| compound | space group | system | functional | remark | result |
|---|---|---|---|---|---|
| orthorhombic strontium pyrotantalate (Sr2Ta2O7) | Cmc2_1 | (010) surface | r2SCAN+rVV10 | - | surface energy per unit area 0.68 J/m2 |
| monoclinic BeAl2SiAs4 | Pc | - | r2SCAN | - | optical dielectric constant calculated with r2SCAN 8.92 |
| orthorhombic Rh2(TeO3)3 | Pnma | - | HSE06 | - | computed lowest direct bandgap 2.36 eV |
| monoclinic LiSm2SbO6 | P2_1/c | - | r2SCAN | - | shear modulus 62 GPa; elastic modulus (E) 157 GPa |
| Ni2MnIn | Fm-3m | (110) surface | RPBE | - | E_ads(N) from RPBE -0.30 eV; E_ads(O) from RPBE -0.05 eV; ΔE_N* − ΔE_O* (RPBE) -0.26 eV |
| Ba2ZnTeF4 | Pmn21 | - | r2SCAN | - | net magnetization 0.00 Bohr magnetons per atom |
| (021) orthorhombic Tl2CuVTe4 surface | Fddd | - | r2SCAN+rVV10 | perhaps lowered by a distortion | surface energy per unit area 0.25 J/m2 |
| Sc2RuAl3 | P63/mmc | - | r2SCAN | - | shear modulus 75 GPa; elastic modulus (E) 187 GPa |
| orthorhombic LiMg2Hf2TaN6 | Fddd | - | PBEsol | - | formation energy from the elements -1.42 eV per atom |
| (001) orthorhombic Tb2CdS4 surface | Pnma | - | r2SCAN | perhaps lowered by a distortion | surface energy per unit area 0.74 J/m2 |
| monoclinic calcium wolframate (CaWO4) | P2/c | (010) surface | r2SCAN | - | ionization potential 7.73 eV |
| cubic Hf4Ga3 | I-43d | - | r2SCAN | the magnetic order is undecided | maximum local moment m_max 0.14 μB; spontaneous magnetization 0.09 T; spin polarization ratio at the Fermi energy (absolute value) 40 % |
| tetragonal Zn7AlGe7SbAs16 | P-4 | ISPIN = 1 | HSE06 | - | computed band gap Eg 0.00 eV |
| TmMgAu2 | Fm-3m | - | r2SCAN | - | shear modulus 29 GPa; elastic modulus (E) 79 GPa |
| hexagonal UCo3Be2 | P6/mmm | - | r2SCAN | - | bulk modulus B 143 GPa |
| orthorhombic cadmium aluminum oxide (CdAl2O4) | Pnma | - | r2SCAN | - | net magnetization 0.00 Bohr magnetons per atom |